| Formula | Symmetry | Case | Functional | Remark | Result |
|---|---|---|---|---|---|
| wurtzite GaN | - | F_N–Mn_Ga center, charge +2, spin 2, about Cs symmetry, nucleus: Ga with 4 N at 1.94 to 1.97 Å, 3.3 Å from the atom with the most spin | HSE06 hybrid DFT | - | ⁶⁹Ga quadrupolar coupling constant CQ 6.73 MHz; η 0.55; Voronoi atomic spin population ρ 0.008 electrons; l = 0 projected spin population in the atom's PAW sphere 0.004 electrons; p-orbital spin population in the atom's PAW sphere 0.005 electrons |
| beta-Ga2O3 | C2/m | Li on Ga's site next to Ti on Ga's site, charge 0, spin 1/2, on the Ga site with 4 O at a mean 1.84 Å and the Ga site with 6 O at a mean 2.00 Å, about C1 symmetry, nucleus: Ga with 4 O at 1.83 to 1.86 Å, 3.31 Å from the atom with the most spin | PBEsol on HSE06 geometries | the sign means little, as η is near 1 | ⁶⁹Ga quadrupolar coupling constant CQ 15.8 MHz |
| Ga1 In1 O4 Zn1 | P2/m, #10 | Ga_Zn–Li_Zn center, Ga and Zn ordered in rows, charge +1, spin 1/2, about C1 symmetry, nucleus: Ga with 5 O at 1.87 to 2.15 Å, part of the defect, 4.14 Å from the atom with the most spin | DD-PBE0 on HSE06 geometries | - | ⁶⁹Ga quadrupolar coupling constant CQ 9.30 MHz; Voronoi atomic spin population ρ 0.000 electrons |
| wurtzite AlN | P63mc | Ga on Al's site next to interstitial N, charge +2, spin 1/2, about C1 symmetry, nucleus: Ga with 3 N at 1.86 to 1.87 Å, part of the defect, 2.44 Å from the atom with the most spin | r²SCAN on HSE06 geometries | - | ⁶⁹Ga quadrupolar coupling constant CQ 105 MHz; Voronoi atomic spin population ρ -0.001 electrons |